| Formula | Symmetry | Theory | Result | observed |
|---|---|---|---|---|
| Au$_{3}$Zn$_{3}$Ga$_{4}$ | Im$\bar{3}$m | r2SCAN+rVV10 | volumetric mass density 10.06 g/cm^3; E$_{compound}$ − E$_{competing}$ phases 37 meV atom⁻¹; cohesive energy (E$_{coh}$) 3.02 eV per atom; density of states at the Fermi level 0.20 per eV per atom | - |
| Ag3AsS3 | R3c | r2SCAN+rVV10 | volumetric mass density 5.62 g/cm^3; E$_{compound}$ − E$_{competing}$ phases -3 meV atom⁻¹; cohesive energy (E$_{coh}$) 3.27 eV per atom | density = 5.57 g/cm³ (proustite, pure) |
| BaCu | Pnma | DFT-r2SCAN | volumetric mass density 4.74 g/cm^3; E$_{compound}$ − E$_{competing}$ phases 46 meV atom⁻¹; cohesive energy (E$_{coh}$) 2.96 eV per atom; density of states at the Fermi level 0.59 per eV per atom | - |
| NbCoGa$_{5}$ | P4/mmm | BEEF-vdW | volumetric mass density 7.45 g/cm^3; density of states at the Fermi level 0.42 per eV per atom | - |
| ThAu2In | Fm-3m | DFT-PBE | volumetric mass density 13.27 g/cm^3; E$_{compound}$ − E$_{competing}$ phases -72 meV atom⁻¹; cohesive energy (E$_{coh}$) 4.32 eV per atom; density of states at the Fermi level 0.52 per eV per atom | - |
| ScPdGa$_{4}$ | Cmcm | DFT-r2SCAN | volumetric mass density 6.98 g/cm^3; E$_{compound}$ − E$_{competing}$ phases 40 meV atom⁻¹; cohesive energy (E$_{coh}$) 3.77 eV per atom; density of states at the Fermi level 0.25 per eV per atom | - |
| BaMgZnI6 | Pc | r2SCAN+rVV10 | volumetric mass density 4.71 g/cm^3; cohesive energy (E$_{coh}$) 2.87 eV per atom | - |
| K$_{2}$Cd$_{2}$O$_{3}$ | P2$_{1}$/c | r2SCAN+rVV10 | volumetric mass density 4.66 g/cm^3; E$_{compound}$ − E$_{competing}$ phases 11 meV atom⁻¹; cohesive energy (E$_{coh}$) 3.18 eV per atom | - |
| Ba$_{3}$Ca$_{2}$Si$_{2}$N$_{6}$ | C2/c | DFT-r2SCAN | volumetric mass density 4.69 g/cm^3; E$_{compound}$ − E$_{competing}$ phases -36 meV atom⁻¹; cohesive energy (E$_{coh}$) 4.95 eV per atom | - |
| sodium tetrachloromercurate | Pbam | r2SCAN+rVV10 | volumetric mass density 3.93 g/cm^3; E$_{compound}$ − E$_{competing}$ phases 16 meV atom⁻¹; cohesive energy (E$_{coh}$) 2.75 eV per atom | - |
| Sr$_{3}$SnSe$_{4}$ | I4$_{1}$32 | r2SCAN+rVV10 | volumetric mass density 4.87 g/cm^3; E$_{compound}$ − E$_{competing}$ phases 36 meV atom⁻¹; cohesive energy (E$_{coh}$) 4.39 eV per atom | - |
| Ba2Ge | Pnma | r2SCAN+rVV10 | volumetric mass density 5.05 g/cm^3; E$_{compound}$ − E$_{competing}$ phases -67 meV atom⁻¹; cohesive energy (E$_{coh}$) 3.50 eV per atom | - |
| AlAc$_{4}$Te$_{3}$ | Pm$\bar{3}$m | r2SCAN+rVV10 | volumetric mass density 7.33 g/cm^3; E$_{compound}$ − E$_{competing}$ phases -7 meV atom⁻¹; cohesive energy (E$_{coh}$) 4.75 eV per atom; density of states at the Fermi level 0.28 per eV per atom | - |
| K$_{2}$CdP$_{2}$O$_{7}$ | C2 | DFT-r2SCAN | volumetric mass density 3.33 g/cm^3; E$_{compound}$ − E$_{competing}$ phases 39 meV atom⁻¹; cohesive energy (E$_{coh}$) 4.75 eV per atom | - |
| BaYb$_{4}$Si$_{5}$ | Cmcm | r2SCAN+rVV10 | volumetric mass density 6.93 g/cm^3; E$_{compound}$ − E$_{competing}$ phases 29 meV atom⁻¹; cohesive energy (E$_{coh}$) 4.22 eV per atom; density of states at the Fermi level 0.84 per eV per atom | - |
| Be$_{2}$PoTe | Pmc2$_{1}$ | r2SCAN+rVV10 | volumetric mass density 6.23 g/cm^3; E$_{compound}$ − E$_{competing}$ phases 9 meV atom⁻¹; cohesive energy (E$_{coh}$) 3.46 eV per atom | - |